Computed values

monoclinic Cd₆S₃Se₂Te [Cm, No. 8] (under uniaxial strain of -0.5% in the [001] direction) was studied in Stillinger-Weber (force field), where its strain-induced change in total energy equals 0.163 meV atom⁻¹ and its longitudinal stress in uniaxial tension (+) or compression (−) equals -0.391 GPa.

rhombohedral AlFeO₃ [R3c, No. 161] was studied in GGA-PBEsol (remark: not the ground state), where its maximum local spin moment equals 4.001 Bohr magnetons.

Within EAM (force field), monoclinic WMo₅ [C2/m, No. 12] (biaxially strained by +3% in the (100) plane) is found to have a strain-induced change in total energy of 40.01 meV atom⁻¹ and a mean biaxial stress (tension positive) of 13.19 GPa.

KLi6VO6 [R-3m] was studied in r²SCAN, where its net magnetization equals 0.00 μB per atom.

Within SCAN, tetragonal MnFe₄ [I4/mmm, No. 139] (biaxially strained by +1% in the (001) plane) is found to have a density of states N(E) averaged over approximately EF ± 0.2 eV of 0.772 states/eV per atom, a spin polarisation near the Fermi level of -53.47 % and a maximum local spin moment of 3.095 Bohr magnetons.

tetragonal Th₂N₂Se [I4/mmm, No. 139] (lattice fixed to that of Th₂N₂Te) was studied in r²SCAN (remark: without LO-TO splitting), where its maximum zone-center phonon frequency (no LO-TO splitting) equals 533 1/cm.

Within GGA-PBEsol, trigonal Sc₂InN₃ [P3̄m1, No. 164] (biaxially strained by -2% in the (101̄0) plane) (remark: without LO-TO splitting) is found to have a maximum zone-center phonon frequency (no LO-TO splitting) of 650 1/cm.

Within GGA-PBEsol, diamond (C) (biaxially strained by +1.2% in the (001) plane) is found to have a computed Eg of 3.60 eV. Experiment gives unstrained C (diamond, Fd-3m) a band gap of 5.4 eV (298 K).

Within PET-OMat-S (machine-learned potential), rhombohedral GeSi₅N₈ [R3̄m, No. 166] (biaxially strained by -2% in the (0001) plane) is found to have a strain-induced change in total energy of 16.92 meV atom⁻¹ and a mean biaxial stress (tension positive) of -16.36 GPa.

Within GGA-PBEsol, monoclinic Bi₂ZrWO₈ [C2, No. 5] is found to have an a-axis lattice constant of 7.104 Å, a cell parameter along the b axis of 11.21 Å, a lattice constant c of 5.124 Å, a calculated density of 8.582 g/cc, an average nearest-neighbour interatomic distance of 2.004 Å and an angle β between the conventional lattice vectors a and c of 128.9 °.

Within GGA-PBE, Li5Mg7Fe4 [R3m] is found to have a computed gap between occupied and unoccupied bands at the sampled k-points (may overestimate the band gap, reported as 0 below 0.1 eV) of 0.00 eV.

BaPbCrNbO6 [F-43m] was studied in GGA-PBEsol, where its formation energy equals -2.37 eV/atom.